{"compound": "alpha-quartz SiO2", "space_group": "No. 154", "system": "S_O–F_O complex, charge -1, atom: S with 2 Si at 2.03 to 2.30 Å and 1 O at 2.62 Å, part of the defect", "method": "HSE06 ΔSCF on r2SCAN geometries", "remark": "such values missed their lab check, which had only other elements", "core-level S 2p binding-energy shift (relative to S on O's site at charge 0) [eV]": -2.17}
{"compound": "monoclinic HfO2", "system": "S_O–N_O complex, charge +1, on the O site with 3 Hf at 2.04 to 2.14 Å, atom: S with 1 N at 1.72 Å and 5 Hf at 2.42 to 3.27 Å, part of the defect", "method": "HSE06 ΔSCF on r2SCAN geometries", "remark": "such values missed their lab check, which had only other elements", "core-level S 2p binding-energy shift (relative to S on O's site at charge 0) [eV]": 2.14}
{"compound": "diamond cubic Si", "space_group": "No. 227", "system": "S_Si–N_Si complex, charge +1, atom: S with 3 Si at 2.31 Å, part of the defect", "method": "HSE06 ΔSCF on r2SCAN geometries", "remark": "such values missed their lab check, which had only other elements; one k-point can split like atoms by about 0.3 eV; less sure, as charge may have moved towards the hole", "core-level S 2p binding-energy shift (relative to S on Si's site at charge 0) [eV]": 0.54}
{"compound": "2H-MoS2", "system": "V_S–N_S complex, 2H polytype, at the measured lattice, charge +1, atom: S with 3 Mo at 2.37 to 2.42 Å, 3.3 Å from the defect", "method": "PBEsol ΔSCF on r2SCAN geometries", "remark": "such values missed their lab check, which had only other elements; less sure, as charge may have moved towards the hole", "core-level S 2p binding-energy shift (relative to the perfect crystal) [eV]": 0.44}
{"compound": "tungstenite (WS2)", "space_group": "No. 194", "system": "V_S–N_S complex, 2H polytype, at the measured lattice, charge +1, atom: S with 3 W at 2.37 to 2.42 Å, 3.3 Å from the defect", "method": "HSE06 ΔSCF on r2SCAN geometries", "remark": "such values missed their lab check, which had only other elements", "core-level S 2p binding-energy shift (relative to the perfect crystal) [eV]": 0.57}
{"compound": "wurtzite ZnO", "space_group": "P63mc", "system": "S on O's site next to a vacancy of Zn, charge -2, atom: S with 3 Zn at 2.24 to 2.25 Å, part of the defect", "method": "r2SCAN ΔSCF", "remark": "such values missed their lab check, which had only other elements", "core-level S 2p binding-energy shift (relative to S on O's site at charge 0) [eV]": -1.30, "initial-state part of the S 2p shift (relative to S on O's site at charge 0) [eV]": -1.19, "final-state (screening) part of the S 2p shift (relative to S on O's site at charge 0) [eV]": -0.11}